First-principles data

We ran DFT-r2SCAN on cubic RuSeS (No. 198) and found that its pressure derivative of the band gap is -4.8 meV/GPa, its calculated derivative of the band gap with respect to ln V is 0.78 eV, its calculated direct-gap volume deformation potential aV is -0.20 eV and its bulk modulus (K) is 164 GPa.

When Bi2TeSe2 (R3m) is calculated with r2SCAN+rVV10, the pressure derivative of the band gap is -149 meV/GPa, the calculated derivative of the band gap with respect to ln V is 4.46 eV, the calculated direct-gap volume deformation potential aV is 4.46 eV and the bulk modulus (K) is 29.9 GPa.

When cubic NaBaRhH6 (No. 216) is calculated with DFT-r2SCAN, the pressure derivative of the band gap is -1.7 meV/GPa, the calculated derivative of the band gap with respect to ln V is 0.06 eV, the calculated direct-gap volume deformation potential aV is -0.16 eV and the bulk modulus (K) is 34.8 GPa.

When CuCoTeO6 (Pc) is calculated with r2SCAN+U, the pressure derivative of the band gap is 19.0 meV/GPa, the calculated derivative of the band gap with respect to ln V is -3.76 eV, the calculated direct-gap volume deformation potential aV is -3.48 eV, the logarithmic derivative of the magnetic moment with respect to volume is 1.31 and the bulk modulus (K) is 197 GPa.

We ran r2SCAN+U on purpurite (manganese(III) phosphate) and found that its pressure derivative of the band gap is 18.7 meV/GPa, its calculated derivative of the band gap with respect to ln V is -1.97 eV, its calculated direct-gap volume deformation potential aV is -1.97 eV, its logarithmic derivative of the magnetic moment with respect to volume is 0.13 and its bulk modulus (K) is 105 GPa.

We ran DFT-r2SCAN on monoclinic MgV2Co3Sb3 (No. 9) and found that its pressure derivative of the band gap is 4.3 meV/GPa, its calculated derivative of the band gap with respect to ln V is -0.62 eV, its calculated direct-gap volume deformation potential aV is -0.64 eV and its bulk modulus (K) is 144 GPa.

We ran r2SCAN+rVV10 on SrSn2Cl6·5H2O (C2/c) and found that its pressure derivative of the band gap is -68.1 meV/GPa, its calculated derivative of the band gap with respect to ln V is 1.39 eV, its calculated direct-gap volume deformation potential aV is 0.94 eV and its bulk modulus (K) is 20.5 GPa.

When orthorhombic Cs3ReO5 (No. 63) is calculated with DFT-r2SCAN, the pressure derivative of the band gap is 3.9 meV/GPa, the calculated derivative of the band gap with respect to ln V is -0.12 eV, the calculated direct-gap volume deformation potential aV is 0.07 eV and the bulk modulus (K) is 31.2 GPa.

We ran r2SCAN+rVV10 on triclinic Ca(BC4N4)2·3H2O (No. 2) and found that its pressure derivative of the band gap is -1.5 meV/GPa, its calculated derivative of the band gap with respect to ln V is 0.01 eV, its calculated direct-gap volume deformation potential aV is -0.03 eV and its bulk modulus (K) is 7.4 GPa.

We ran DFT-r2SCAN on α-calcium borohydride (No. 70) and found that its pressure derivative of the band gap is -136 meV/GPa, its calculated derivative of the band gap with respect to ln V is 2.76 eV, its calculated direct-gap volume deformation potential aV is 2.76 eV and its bulk modulus (K) is 20.3 GPa.

When trigonal SrCaNiF6 (No. 163) is calculated with r2SCAN+U, the pressure derivative of the band gap is 12.2 meV/GPa, the calculated derivative of the band gap with respect to ln V is -0.79 eV, the calculated direct-gap volume deformation potential aV is -0.78 eV, the logarithmic derivative of the magnetic moment with respect to volume is -0.01 and the bulk modulus (K) is 64.4 GPa.

We ran r2SCAN+U on Zn2Fe(PO4)2 (P-1) and found that its pressure derivative of the band gap is -9.5 meV/GPa, its calculated derivative of the band gap with respect to ln V is 1.14 eV, its calculated direct-gap volume deformation potential aV is 1.71 eV, its logarithmic derivative of the magnetic moment with respect to volume is -0.01 and its bulk modulus (K) is 120 GPa.

We ran DFT-r2SCAN on Sc3IrO7 (C2221) and found that its pressure derivative of the band gap is 0.1 meV/GPa, its calculated derivative of the band gap with respect to ln V is -0.01 eV, its calculated direct-gap volume deformation potential aV is -0.21 eV, its logarithmic derivative of the magnetic moment with respect to volume is 0.01 and its bulk modulus (K) is 169 GPa.

We ran DFT-r2SCAN on PtGaS (P21) and found that its pressure derivative of the band gap is 6.2 meV/GPa, its calculated derivative of the band gap with respect to ln V is -0.78 eV, its calculated direct-gap volume deformation potential aV is -0.14 eV and its bulk modulus (K) is 127 GPa.

We ran DFT-r2SCAN on cubic lead magnesium tungstate and found that its pressure derivative of the band gap is -14.4 meV/GPa, its calculated derivative of the band gap with respect to ln V is 2.13 eV, its calculated direct-gap volume deformation potential aV is -1.95 eV and its bulk modulus (K) is 148 GPa.

When C13H11NO5 (P-1) is calculated with r2SCAN+rVV10, the pressure derivative of the band gap is -191 meV/GPa, the calculated derivative of the band gap with respect to ln V is 2.46 eV, the calculated direct-gap volume deformation potential aV is 2.66 eV and the bulk modulus (K) is 12.9 GPa.

When NaBiCr2O8 (I-4m2) is calculated with DFT-r2SCAN, the pressure derivative of the band gap is 10.9 meV/GPa, the calculated derivative of the band gap with respect to ln V is -0.83 eV, the calculated direct-gap volume deformation potential aV is -1.47 eV and the bulk modulus (K) is 75.8 GPa.

We ran DFT-r2SCAN on tetragonal CaAg2V4O12 (No. 125) and found that its pressure derivative of the band gap is -59.7 meV/GPa, its calculated derivative of the band gap with respect to ln V is 3.90 eV, its calculated direct-gap volume deformation potential aV is 4.23 eV and its bulk modulus (K) is 65.4 GPa.

When orthorhombic RbTb2Ag3Te5 (No. 63) is calculated with r2SCAN+rVV10 (remark: 4f levels left out), the pressure derivative of the band gap is -81.7 meV/GPa, the calculated derivative of the band gap with respect to ln V is 3.02 eV, the calculated direct-gap volume deformation potential aV is 2.03 eV and the bulk modulus (K) is 37.0 GPa.

When trigonal BiScMoO6 (No. 163) is calculated with DFT-r2SCAN, the pressure derivative of the band gap is -39.8 meV/GPa, the calculated derivative of the band gap with respect to ln V is 5.25 eV, the calculated direct-gap volume deformation potential aV is 4.59 eV and the bulk modulus (K) is 132 GPa.

When rhombohedral ErOF (erbium oxyfluoride) (No. 166) is calculated with DFT-r2SCAN (remark: 4f levels left out), the pressure derivative of the band gap is 10.9 meV/GPa, the calculated derivative of the band gap with respect to ln V is -1.75 eV, the calculated direct-gap volume deformation potential aV is -1.75 eV and the bulk modulus (K) is 160 GPa.

We ran DFT-r2SCAN on monoclinic In7Cr9S24 (No. 8) and found that its pressure derivative of the band gap is -8.3 meV/GPa, its calculated derivative of the band gap with respect to ln V is 0.57 eV, its calculated direct-gap volume deformation potential aV is 0.45 eV, its logarithmic derivative of the magnetic moment with respect to volume is 0.34 and its bulk modulus (K) is 68.4 GPa.

When tetragonal Sr2CaBN3 (No. 123) is calculated with DFT-r2SCAN, the pressure derivative of the band gap is 34.4 meV/GPa, the calculated derivative of the band gap with respect to ln V is -2.59 eV, the calculated direct-gap volume deformation potential aV is -2.66 eV and the bulk modulus (K) is 75.1 GPa.

When C14H22Cu3O16S2 (P-1) is calculated with r2SCAN+rVV10, the pressure derivative of the band gap is -107 meV/GPa, the calculated derivative of the band gap with respect to ln V is 1.97 eV, the calculated direct-gap volume deformation potential aV is 1.97 eV, the logarithmic derivative of the magnetic moment with respect to volume is 0.05 and the bulk modulus (K) is 18.4 GPa.